Simulation summary

When LiPtLa2InMg3 [Cm] is calculated with r2SCAN, the near-Fermi-level density of states (DOS, window half-width ≈ 0.4 eV) is 0.598 states/eV per atom.